Simulation summary

compound  case  theory  remark  result
OH on S's site in free-standing monolayer 1T-HfS2  -  HSE06 hybrid DFT  a charge is only barely stable; such values missed their lab check  (−/+) level relative to the valence band maximum 1.99 eV; (−/+) level's depth below the conduction band minimum 0.19 eV; (+1/-1) transition level referenced to vacuum -5.06 eV
Si(100)-(2×1) with one NH₂ and one H coadsorbed on each dimer in a non-alternating arrangement along the row  F atom (bonded to B; one of 3 alike) of intact adsorbed BF3, coverage 0.85 × 10¹⁴ cm⁻²  r2SCAN on r2SCAN+rVV10 geometries  -  initial-state Bader charge of F (no core hole) -0.86 e; QTAIM charge of F in the presence of the core hole, including the hole's charge -0.04 e; ΔN_Bader of the adsorbate (core-hole state minus ground state, overestimates charge transfer) 0.13; max–min spread in initial-state F 1s chemical shifts among like atoms 0.27 eV